Compound, Space group, Case, Theory, Remark, Result
GaP, -, "N replacing P next to a vacancy on the P sublattice, charge 0, spin 1/2, about C1 symmetry, nucleus: Ga with 4 P at 2.36 to 2.37 Å, 3.93 Å from the atom with the most spin", HSE06, this charge is never the stable one; the isotropic part lacks core polarization, ⁶⁹Ga isotropic hyperfine coupling 79.3 MHz; anisotropic part (A∥ − a_iso)/2 of the ⁶⁹Ga hyperfine interaction 4.46 MHz
bare In0.5Ga0.5As(110), -, "etch step (*AsH)(*Cl)GaCl2 → the surface without it + GaCl3(g) (GaCl3 leaving; once the site has reacted with 3 HCl), 1.46 nm² cell", rev-vdW-DF2//r²SCAN+rVV10, not checked against measurements; the alloy is an ordered stand-in, rxn energy (to sep. products) 1.41 eV
HfO2, "Pca2_1, no. 29", "Al replacing Hf next to F replacing O, charge +1, spin 1/2, on the O site with 3 Hf at a mean 2.10 Å, about C1 symmetry, nucleus: Al with 5 O at 1.88 to 1.98 Å, part of the defect, 1.89 Å from the atom with the most spin", DD-PBE0 on HSE06 geometries, "a lower, rearranged state exists; the electron may be partly the host's own", aluminum-27 nuclear quadrupole coupling eQV_zz/h 11.1 MHz; Voronoi spin population of the atom -0.011 electrons
the reaction CHCHCHCC* + O* → CCHCHCC* + OH* on Ir(100), -, -, RPBE//rev-vdW-DF2, not checked against measurements, ΔEr (each adsorbed species calculated separately) 0.20 eV
luzonite Ga0.75Al0.25As, "P-43m, no. 215", "C replacing Al, chemically ordered alloy", r²SCAN with HSE06 band edges, this method missed its lab check, most positive thermodynamically stable charge state 1 e; lowest stable net charge -1 e
"Al(CH3)2Cl* dissociation to Al(CH3)2* + Cl* on the Al/Co termination of CoAl(110), Cl-precovered at 6.6 nm⁻²", -, surface cell area 0.91 nm², harmonic transition-state theory on rev-vdW-DF2, "this method missed its lab check on clean surfaces' barriers; an adsorbed state may be short-lived; the program warned about an electronic state; the layer rearranges into a higher form than its reference, and a lower one may exist; no saddle, and the path may rise further; may be too fast, as any rise to the separated fragments isn't counted", log10 k_fwd (s⁻¹) at 200 °C 7.9; log10 k_fwd (s⁻¹) at 300 °C 8.7; log10 k_fwd (s⁻¹) at 400 °C 9.3
bixbyite Dy2O3, -, Ag at an interstitial site, HSE06, a lower state may be missing; the carriers may be the host's own; less sure for a partly filled d or f shell; a charge may not be stable; the host's gap may be too narrow; this method missed its lab check, ε(3+/2+) − Ev 0.33 eV; Ec − ε(3+/2+) 5.13 eV
C on O's site with added H near the interface of amorphous HfO2 on amorphous InGaZn4O7, -, 0.2 Å into the amorphous HfO2 from interface 1, r2SCAN, one site in one model; one charge is only metastable; the passivant doesn't stay bonded at the defect; includes a wider rearrangement of the stack; its depth differs with its charge; the same calculation in HSE06 missed its lab check, "E(+1/0) − EV, with EV of amorphous InGaZn4O7 2.81 eV"
(101) surface of α-cristobalite SiO2 with 4.9 Q³ silanols/nm², -, "band of the antisymmetric Si-O stretch of O bonded to two Si (one mode per cell) at the reacting site before the step O-SiMe3* + SiH2Cl2 → O-SiH2Cl* + SiMe3Cl (earlier: SiMe3(NMe2) binds at O-H and loses NMe2 as HNMe2), cell area 1.6 nm²", rev-vdW-DF2, such values missed their lab check in r2SCAN+rVV10, harmonic frequency ω 1041 cm⁻¹
GaSb, "F-43m, no. 216", "tellurium on the antimony sublattice at the Sb-core 30° Shockley partial dislocation, Burgers vector 1/6⟨112⟩, line along ⟨110⟩, glide plane (111), core structure: glide set, with its core atoms paired along the line, one defect per 17.3 Å of line", HSE06 on r²SCAN geometries, "the same calculation in r2SCAN missed its lab check in Si; includes the potential of a charged line, which depends on the cell; an electronic state is unsure", "defect–dislocation binding energy at EF = EV + 0.1 eV, positive for attraction -0.02 eV; defect–dislocation binding energy at EF = EV + 0.65 eV, positive for attraction 0.89 eV"
oxygen vacancy (V_O) close to the interface between amorphous ZrO2 and amorphous Al2O3, -, "within non-crystalline Al2O3, 0.1 Å from interface no. 1", r2SCAN, one site in one model; a metastable level in HSE06; the glass itself may hold the carrier; a nearby site is lower; a lower state of another sort isn't counted; the same calculation in HSE06 missed its lab check, "E(0/-1) − EV, with EV of amorphous ZrO2 3.66 eV"
AlAs, -, "Ti replacing Al, ground-state structure at each charge state q", DD-r²SCAN, not checked against measurements, isotropic elastic dipole in charge state +1 with the Fermi level at the VBM (positive for lattice expansion) 1.7 eV
β-Ga2O3, -, "C replacing O next to Ti replacing Ga, net charge +1, O and Ga sites with O–Ga bond lengths of 1.84–1.94 Å (×3) and 1.94–2.07 Å (×6) respectively", r2SCAN, such values missed their lab check, "average initial-state O 1s core-level shift (CLS, binding-energy scale) from pristine bulk for 2 atoms in the shell 2.2 Å from the defect center, lower in value of the shell's 2 environments 0.35 eV; initial-state O 1s core-level binding energy shift relative to the pristine crystal for an atom 2.2 Å from the defect center (higher value of 2 inequivalent site types at that distance) 2.54 eV; O 1s binding-energy shift from the defect-free crystal in the initial-state approximation (average of 2 atoms 2.4 Å from the defect center) 0.80 eV; initial-state ΔBE(O 1s) vs. defect-free crystal (single atom at r = 2.9 Å from defect center) 0.39 eV; initial-state ΔBE(O 1s) vs. defect-free crystal (single atom at r = 3.7 Å from defect center) 0.14 eV; initial-state ΔBE(O 1s) vs. defect-free crystal (single atom at r = 3.8 Å from defect center) 0.14 eV"
polar orthorhombic ZrO2 (space group Pca2_1) with 6.25% of the cations replaced by Sc and 3.12% of the anions replaced by Cl, -, "zero stress, single Zr30Sc2O62Cl2 SQS, homogeneous polarization switching via the tetragonal phase", r²SCAN+rVV10, -, transition-state cell volume normalised by the number of cation sites 34.52 Å^3; computed E_gap (at the transition state) 4.3 eV
an O vacancy holding one H in amorphous In-La oxide (In:La = 5:1), -, mean over sites, HSE06, "a learned potential made the glass; not checked against measurements; the RPA puts such levels lower in energy; some of its traps are shallow in r2SCAN, and may ionise in a larger cell", "Ec − ε(+/−) -0.80 eV; (+1/-1) charge transition level below the conduction band minimum, after any downhill hop in each charge state -0.94 eV"
diffusion of the pair of substitutional Si and a vacancy on Al sites along the Σ5 (210)[001] symmetric tilt grain boundary in L12 Al3Sc, -, -, RPBE, not checked against measurements, E_seg relative to the same defect in bulk Al3Sc (negative = bound) -1.17 eV
rutile TiO2, P42/mnm, "F on O's site next to F on O's site, charge +1, spin 1/2, about C1 symmetry, nucleus: F with 3 Ti at 2.12 to 2.14 Å, part of the defect, 6.78 Å from the atom with the most spin", HSE06, this charge is never the stable one; in a test radical the isotropic part was over 25% off the all-electron value, Fermi contact hyperfine constant for ¹⁹F -0.01 MHz; ¹⁹F axial hyperfine parameter (A∥ − a_iso)/2 0.25 MHz
one Ag adatom on strained Ru(0001) (εxx = εyy = +1.5%), -, -, PBEsol, the same calculation in r2SCAN+rVV10 missed its lab check on metal adatoms, "adatom adsorption energy E_ads (gas-phase atom as zero, negative if bound) -2.975 eV"
"aqueous cleavage of the Si-C bond of Si(OH)-CH2 at a corner of the cage Si4(CH2)6, whose other corners bear H (a cluster model of SiC) by water", -, "3 further explicit waters, in pure water, a second alternative to the lowest path found, direct path with no adduct", ωB97M-V/SMD//B3LYP-D4, this method missed its lab check, "effective activation Gibbs energy at 25 °C (maximum rise above the lowest preceding minimum, reactants included) 214.3 kJ/mol"
theta-Al2O3, -, "Ga replacing Al next to a vacancy on the O sublattice, ground-state structure at each charge state q", HSE06, the supercell may bias an open shell's anisotropy; not checked against measurements, "strain derivative of the defect formation energy, dE_f/dε, for biaxial tension in the (001) plane, q = -1, EF at the VBM -3 meV/%; formation energy change per unit tensile strain under [100] uniaxial stress, q = -1, EF at the valence band maximum -27 meV/%"
β-Si3N4(0001) covered with OH (6.0 nm⁻²) and NH (6.0 nm⁻²), -, "one impact of a neutral 50 eV Ar atom, θ = 0°, aim point 0.1 Å from the topmost Si atom, impact parameters 0.96 Å to O at 1.2 Å above the top and 1.84 Å to H at 1.1 Å above the top, T = 0 K", r²SCAN molecular dynamics, "one trajectory, not a mean", max. recoil energy (target N atoms) 5.47 eV; max. recoil energy (target H atoms) 2.21 eV; max. recoil energy (target O atoms) 12.95 eV
zinc-blende GaAs, F-43m, "W on Ga's site, net spin 2 μB at charge +1 and 1 μB at charge 0", HSE06, the spin is unsure, ΔQ (+1/0) 1.09 amu^½ Å; maximum ionic displacement between the +1 and 0 charge states 0.04 Å
interstitial sulfur impurity just beneath the (0001) face of titanium, -, "1.9 × 10¹⁴ S atoms/cm², most stable position down to a depth of 2.15 Å", rev-vdW-DF2, "magnetic, but relaxed without spin", S z-coordinate relative to the top atoms of the clean slab (positive towards vacuum) -0.81 Å; closest sulfur–titanium contact distance 2.32 Å; S Bader charge -1.74 e
elementary step SiIOCH(CH3)2* → SiOCH(CH3)2* + I* at the Si/Ti-terminated (0001) surface of Ti5Si3, -, -, harmonic transition-state theory on r²SCAN+rVV10//rev-vdW-DF2, "the same calculation in rev-vdW-DF2 missed its lab check on barriers; run without spin, with rev-vdW-DF2's change with spin added; the program warned about an electronic state", "log10 k_fwd (s⁻¹) at 200 °C 3.5; log10 k_fwd (s⁻¹) at 300 °C 5.1; log10 k_fwd (s⁻¹) at 400 °C 6.2; log10 of the reverse rate coefficient in s⁻¹ per surface site at 300 °C, for unit coverages of the reacting species -2.5"
Si(110) surface with each topmost Si atom bonded to one H atom, -, "etch step (*Si)(*SiH)2SiF + HF(g) + H2O(g) → (*Si)(*SiH)SiF2 + *SiH2 + H2O(g) (HF breaking the Si-Si chain bond, with H2O as the proton's relay), 1.25 nm² surface cell", HSE06-D3(BJ)//r²SCAN+rVV10, r2SCAN+rVV10 missed its lab check on barriers; a lower path may exist, activation barrier relative to the adsorbed reactants 2.07 eV; relative TS energy (separated reactants = 0) 1.30 eV; reverse barrier from the adsorbed products 1.73 eV
"monolayer MoS2, with one top S in 16 missing", -, "etch step CHF3(g) → CHF2 (on 1 S) + F (on 2 Mo) (CHF3 breaking its C-F bond), 1.40 nm² surface cell", rev-vdW-DF2//r²SCAN+rVV10, not checked against measurements, E(lowest product found) − E(separated reactants) for the same dissociation (product bonding may differ from the equation) 0.82 eV
NH2 adsorbed on Mo(321) precovered with 7.2 Cl per nm², -, 1.11 nm² cell, rev-vdW-DF2, -, shortest N–Mo bond length between adsorbate and surface 2.12 Å; nitrogen–hydrogen bond length in the adsorbate 1.03 Å
InP(100) 2×2 reconstruction with one H per surface P dimer, -, "etch step *PH + HCl(g) → Cl (on 2 In) + *PH-H (HCl splitting its H-Cl bond), 1.39 nm² surface cell", ωB97M-V//r²SCAN+rVV10, not checked against measurements, activation barrier relative to the adsorbed state 0.83 eV; transition-state energy vs. reactants at infinite separation 0.47 eV; activation barrier in the reverse direction 1.55 eV
Ca/Sn co-doped rocksalt GaN with 12.5% Ca and 12.5% Sn on the cation sites, -, "fully relaxed, single Ga36Ca6Sn6N48 SQS", r²SCAN+rVV10, -, effective coordination number of N 4.4; average first-shell bond length of N 2.080 Å
amorphous HfO2 on an amorphous Al2O3 substrate, -, O atom (bonded to 3 Al at 1.73 to 1.94 Å; 3.7 Å from the defect's centre; 3.7 Å into the amorphous Al2O3 from the interface) at interstitial H (charge -1; 4.7 Å into the amorphous Al2O3 from the interface) in a stack, PBEsol ΔSCF on HSE06 geometries, atoms' shifts narrowly missed their lab check; one small model of the interface; not converged with the cell's size, defect-induced shift in the O 1s binding energy of the same atom -0.43 eV; initial-state O 1s binding energy shift relative to the same atom in the defect-free structure -0.39 eV
the product complex of the gas-phase ligand exchange Ga(CH3)3 + SiF4 → Ga(CH3)2F + SiF3CH3, -, singlet, PBE0-D3(BJ)//ωB97X-D3(BJ), not checked against measurements, "H_rel (298 K, separated reactants as zero) -35.7 kJ/mol"
CSi, "P6_3mc, no. 186", "substitutional Si on the C site at the Si core of the vacancy Frank partial, polytype 4H, Burgers vector b = 1/4[0001], line sense ⟨11-20⟩, fault lying in (0001), best core structure located, defects 12.3 Å apart along the core", HSE06 on r²SCAN geometries, not checked against measurements, "most stable charge state at the dislocation core with the Fermi level at mid-gap 0.00 e; ground-state charge of the defect in bulk material away from the dislocation, EF at the middle of the band gap 0.00 e; bulk defect level (+1/0) above Ev 0.28 eV"